rev-vdW-DF2 run on Al(CH3)3 adsorbed on Rh(211) precovered with 5.6 Al per nm², 1.07 nm² cell (remark: a pose with a barely broken bond is lower; an adsorbed state may be short-lived; it may split as it lands) finished: nearest surface Rh distance from adsorbate Al = 2.45 Å, minimum Al-Al bond length between adsorbate and surface = 2.76 Å, nearest surface Rh distance from adsorbate C = 2.26 Å, d_max(Al-C) within the adsorbate = 2.13 Å